First-principles data

r2SCAN run on Sr3Rh3Sn (space group #63) finished: rhodium 4d occupation number per atom = 8.7, centroid of the occupied Rh 4d PDOS (EF = 0) = -1.93 eV, tin 5s occupation number per atom = 1.5, centroid of the occupied Sn 5s PDOS (EF = 0) = -7.80 eV, tin 5p occupation number per atom = 3.0, centroid of the occupied Sn 5p PDOS (EF = 0) = -2.82 eV
r2SCAN+rVV10 run on CsKS3 (space group Cmc21) finished: cesium 5p occupation number per atom = 6.0, occupied Cs 5p band centre relative to the VBM = -8.43 eV, potassium 3p occupation number per atom = 6.0, occupied K 3p band centre relative to the VBM = -13.70 eV, sulfur 3p occupation number per atom = 4.6, occupied S 3p band centre relative to the VBM = -2.82 eV
r2SCAN run on SrPt2Sn2 (space group #129) finished: platinum 5d occupation number per atom = 9.2, centroid of the occupied Pt 5d PDOS (EF = 0) = -3.42 eV, tin 5s occupation number per atom = 1.5, centroid of the occupied Sn 5s PDOS (EF = 0) = -7.77 eV, tin 5p occupation number per atom = 2.9, centroid of the occupied Sn 5p PDOS (EF = 0) = -3.34 eV
r2SCAN run on Sc3ZnC2 (space group P63/mmc) finished: scandium 3d occupation number per atom = 1.8, zinc 3d occupation number per atom = 10, centroid of the occupied Zn 3d PDOS (EF = 0) = -7.40 eV, carbon 2p occupation number per atom = 3.5, centroid of the occupied C 2p PDOS (EF = 0) = -1.65 eV
r2SCAN+U run on CuNiF4 (space group #7) finished: copper 3d occupation number per atom = 9.1, occupied Cu 3d band centre relative to the VBM = -2.93 eV, nickel 3d occupation number per atom = 8.1, occupied Ni 3d band centre relative to the VBM = -1.80 eV, fluorine 2p occupation number per atom = 5.7, occupied F 2p band centre relative to the VBM = -3.34 eV
r2SCAN run on TiNiRhGa (space group #216) finished: gallium 4s occupation number per atom = 1.2, centroid of the occupied Ga 4s PDOS (EF = 0) = -7.80 eV, gallium 4p occupation number per atom = 2.6, centroid of the occupied Ga 4p PDOS (EF = 0) = -3.84 eV
r2SCAN run on Ti2Ir2In (space group P4/mbm) finished: indium 5p occupation number per atom = 2.4, centroid of the occupied In 5p PDOS (EF = 0) = -3.49 eV
r2SCAN+rVV10 run on Ba3Y4Te8 (space group #12) finished: barium 5p occupation number per atom = 6.0, centroid of the occupied Ba 5p PDOS (EF = 0) = -14.23 eV, yttrium 4d occupation number per atom = 1.9, tellurium 5s occupation number per atom = 1.8, centroid of the occupied Te 5s PDOS (EF = 0) = -11.79 eV, tellurium 5p occupation number per atom = 4.9
r2SCAN run on Mg4Ag3Zn2 (space group #12) finished: silver 4d occupation number per atom = 9.9, centroid of the occupied Ag 4d PDOS (EF = 0) = -5.38 eV, zinc 3d occupation number per atom = 10, centroid of the occupied Zn 3d PDOS (EF = 0) = -7.72 eV
r2SCAN+rVV10 run on Cs2Rb2BeSb2 (space group #166) finished: cesium 5p occupation number per atom = 6.0, occupied Cs 5p band centre relative to the VBM = -9.39 eV, rubidium 4p occupation number per atom = 6.0, occupied Rb 4p band centre relative to the VBM = -11.86 eV, antimony 5s occupation number per atom = 1.6, occupied Sb 5s band centre relative to the VBM = -7.70 eV
r2SCAN+U run on Sr2MgFeO6 (space group #225) finished: iron 3d occupation number per atom = 5.6, centroid of the occupied Fe 3d PDOS (EF = 0) = -5.42 eV, oxygen 2p occupation number per atom = 5.1, centroid of the occupied O 2p PDOS (EF = 0) = -2.18 eV
r2SCAN+rVV10 run on C20H12Cl4N2 (space group #14) finished: carbon 2p occupation number per atom = 2.7, occupied C 2p band centre relative to the VBM = -5.36 eV, hydrogen 1s occupation number per atom = 0.7, occupied H 1s band centre relative to the VBM = -6.31 eV, nitrogen 2p occupation number per atom = 3.4, occupied N 2p band centre relative to the VBM = -3.77 eV